Computed values

With r2SCAN, we obtain for ScAlN2 [C2/m, monoclinic] (on the lattice of InAlN2) a hole effective mass m_h* harmonically averaged over directions of 0.457 m₀.

Calculations on Be2BO3H [R-3c] (+3% biaxial strain in the (0001) plane, other dimensions held) with mTASK yield a hole effective mass m_h* harmonically averaged over directions of 1.784 m₀.

Calculations on CdC2N2S2 [C2/c, monoclinic] (on the lattice of CaC2N2S2) with r2SCAN (remark: doubtful) yield a hole effective mass m_h* harmonically averaged over directions of 1.297 m₀.

Calculations on CsCrTe2 [R3m, rhombohedral] with WC yield a hole effective mass m_h* harmonically averaged over directions of 1.691 m₀, a largest on-site spin moment of 2.876 μ_B, a magnetocrystalline anisotropy energy (positive for an easy axis) of 0.056 meV per atom, a magneto-crystalline anisotropy energy (MAE) per volume (positive values favour an easy axis) of 0.289 MJ/m³ and an orbital part of the moment on the most strongly magnetic element of 0.037 μ_B.

Calculations on CsKLaBiS4 [P2/m] with r²SCAN+D3(BJ) yield a hole effective mass m_h* harmonically averaged over directions of 0.907 m₀.

With PBEsol, we obtain for Ag2TaNbO6 [R3, rhombohedral] a hole effective mass m_h* harmonically averaged over directions of 1.676 m₀.

With TASK, we obtain for SrIn2O4 (strontium indate) [I4/mmm, tetragonal] a hole effective mass m_h* harmonically averaged over directions of 1.758 m₀.

Calculations on YGeTaO6 [P312, trigonal] (-3% biaxial strain in the (0001) plane, other dimensions held) with LDA (remark: doubtful) yield a hole effective mass m_h* harmonically averaged over directions of 1.998 m₀.

With r2SCAN, we obtain for Pb2Cd2SSe3 [P3m1, trigonal] a hole effective mass m_h* harmonically averaged over directions of 0.577 m₀.

With PBEsol, we obtain for BaPb2Te2Se [Immm, orthorhombic] (on the lattice of SrPb2Te2Se) (remark: doubtful) a hole effective mass m_h* harmonically averaged over directions of 0.192 m₀.

With HSE06+D3, we obtain for C6H4N2O4 [P21/c] (at 3 GPa) (remark: doubtful) a hole effective mass m_h* harmonically averaged over directions of 2.417 m₀.

With r2SCAN, we obtain for Ca6Si2NF [Fm-3m, cubic] a hole effective mass m_h* harmonically averaged over directions of 0.109 m₀.

With r2SCAN, we obtain for LaNbO4 (lanthanum niobate) [I4_1/amd, tetragonal] (remark: doubtful) a hole effective mass m_h* harmonically averaged over directions of 1.741 m₀.

With r²SCAN+D3(BJ), we obtain for AsS2 [C2/m] a hole effective mass m_h* harmonically averaged over directions of 0.411 m₀.

With r²SCAN+D4, we obtain for Cd3Be5S4Se4 [P3m1, trigonal] (at 12 GPa) a hole effective mass m_h* harmonically averaged over directions of 0.419 m₀.

Calculations on RbIBr2 (rubidium dibromoiodide) [R-3m, rhombohedral] (-1.2% uniaxial strain along [0001]) with HSE06 (remark: doubtful) yield a hole effective mass m_h* harmonically averaged over directions of 2.074 m₀.

With GAM, we obtain for K2Li2HfS4 [C2/m] (+2.25% shear strain between [010] and [001]) (remark: doubtful) a hole effective mass m_h* harmonically averaged over directions of 0.839 m₀.

With r²SCAN+SOC, we obtain for gamma-tungsten trioxide (+3% shear strain between [010] and [001]) a hole effective mass m_h* harmonically averaged over directions of 1.731 m₀.

With r²SCAN-L, we obtain for RbTlCu2H4 [F-43m, cubic] a hole effective mass m_h* harmonically averaged over directions of 0.457 m₀.

Calculations on Cd3MgS2Te2 [Pmm2] (+1.6% biaxial strain in the (100) plane) with BLYP+D3 (remark: doubtful) yield a hole effective mass m_h* harmonically averaged over directions of 0.291 m₀.

Calculations on Zr3TiO8 [P-43m, cubic] (+1.2% biaxial strain in the (001) plane) with MN15-L (remark: doubtful) yield a hole effective mass m_h* harmonically averaged over directions of 2.532 m₀.

Calculations on InSeO3H [P-1, triclinic] with r2SCAN (remark: doubtful) yield a hole effective mass m_h* harmonically averaged over directions of 1.048 m₀.

Calculations on Lu3CuSnSe7 [P63] with PBEsol yield a hole effective mass m_h* harmonically averaged over directions of 0.578 m₀.

Calculations on K3SiCl7 [P4/mbm, tetragonal] with r2SCAN (remark: doubtful) yield a hole effective mass m_h* harmonically averaged over directions of 1.601 m₀.

Calculations on AgBC4PN3 [R3m, rhombohedral] (+2.4% uniaxial strain along [11-20], other dimensions held) with r2SCAN (remark: doubtful) yield a hole effective mass m_h* harmonically averaged over directions of 2.257 m₀.

Calculations on Cu2AlBS4 [Aem2, orthorhombic] with r2SCAN (remark: doubtful) yield a hole effective mass m_h* harmonically averaged over directions of 0.853 m₀.

Calculations on C7H6Cl4N2O2 [Cc] (at 2 GPa) with LDA yield a hole effective mass m_h* harmonically averaged over directions of 4.778 m₀.

With PBEsol, we obtain for Ca4Mg2As2BiSb [Cm] (+1% uniaxial strain along [001]) a hole effective mass m_h* harmonically averaged over directions of 0.409 m₀, an energy difference ΔE with respect to the unstrained lattice of 0.372 meV per atom and a uniaxial stress (+ tensile, − compressive) of 0.456 GPa.

With PBEsol+D3(BJ), we obtain for SnCl3Br [Pmn2_1, orthorhombic] (at 1 GPa) a hole effective mass m_h* harmonically averaged over directions of 1.874 m₀.

With LDA, we obtain for GaAlP2 [Cm] a hole effective mass m_h* harmonically averaged over directions of 0.322 m₀.

Calculations on AuPF6 [F-43m, cubic] with LDA (remark: doubtful) yield a hole effective mass m_h* harmonically averaged over directions of 3.270 m₀.

With GLLB-SC, we obtain for LiAlO2 [P63/mmc] (at 4 GPa) a hole effective mass m_h* harmonically averaged over directions of 1.324 m₀.